DFT results

| Formula | Symmetry | Method | Result |
|---|---|---|---|
| TlC₂O₂ | C2/m, #12 | r2SCAN+rVV10 | frequency of the lowest-lying optical mode 39 cm^-1; highest Γ-point phonon frequency including LO–TO splitting 1798 cm^-1; total width of the hyperbolic bands 245 cm^-1; lowest polar phonon frequency 72 cm^-1 |
| TaH | P42/mmc | r2SCAN | frequency of the lowest-lying optical mode 138 cm^-1; highest Γ-point phonon frequency without LO–TO splitting 1693 cm^-1; local-mode frequency of hydrogen with the rest of the lattice clamped 1398 cm^-1 |
| Bi₂Sn₂Se₅ | C2/m, #12 | r2SCAN+rVV10 | frequency of the lowest-lying optical mode 40 cm^-1; highest Γ-point phonon frequency including LO–TO splitting 166 cm^-1 |
| NaBe₂F₅ | P321, #150 | r2SCAN+rVV10 | frequency of the lowest-lying optical mode -11 cm^-1; highest Γ-point phonon frequency including LO–TO splitting 1077 cm^-1 |